Cp2Ru on a clean Ru(0001) surface, coverage 0.99 per nm², reacted: split into RuC10H9 (on Ru) and H (on Ru), 2 Ru-C and 1 C-H bonds opened
functional: vdW-DF2
remark: the same calculation in r2SCAN+rVV10 missed its lab check; other products may be lower
adsorption energy of the reacted state relative to the gas-phase molecule (negative if exothermic): -0.28 eV

AlMe3 adsorbed on GaN(0001), with OH on three in four of the top Ga atoms and H2O on the rest, coverage 0.95 per nm², reacted: split into AlCH3 (on O) and C2H6 (unbound), 2 Al-C bonds opened and 1 C-C bond formed
functional: rev-vdW-DF2//r2SCAN+rVV10
remark: not checked against measurements; electrons probably enter the slab's conduction band, so it's sensitive to the cell and method; the slab has an unscreened polarization field; counts from the monomer, though the vapour can be largely dimers; the surface is metastable, as it has a lower form; other products may be lower
adsorption energy of the reacted state relative to the gas-phase molecule (negative if exothermic): -1.75 eV

atomic H adsorbed on GaAs(100)-(2×2), ending in As dimers with one H each, coverage 0.78 per nm², reacted: H2 (with H from the surface, unbound)
functional: rev-vdW-DF2//r2SCAN+rVV10
remark: not checked against measurements; other products may be lower
adsorption energy of the reacted state relative to the gas-phase molecule (negative if exothermic): -1.78 eV

Zr(NEtMe)4 adsorbed on α-cristobalite SiO2(101) with 4.9 single silanols per nm², coverage 0.61 per nm², reacted: ZrC12H34N4 (with H2 from the surface, on O)
functional: HSE06-D3//r2SCAN+rVV10
remark: the same calculation in r2SCAN+rVV10 missed its lab check; other products may be lower
adsorption energy of the reacted state relative to the gas-phase molecule (negative if exothermic): -2.91 eV